LDA run on ordered Mg₀.₅Hg₀.₅S (P3m1, trigonal) finished: Debye characteristic temperature from elastic data = 191.5 K